DFT results

ZnSn3Sb2 (Pmma), (012) surface by r²SCAN+rVV10 → surface energy 0.65 J m⁻²
Zr3TaOs3Si2 (#189), (21-31)-oriented surface by DFT-r2SCAN → surface energy 2.50 J m⁻²
FeNi2Pt2 (#65), (100)-oriented surface by DFT-r2SCAN → surface energy 2.08 J m⁻²
CuTi2Te4 (#227), (311)-oriented surface by DFT-r2SCAN → surface energy 0.48 J m⁻²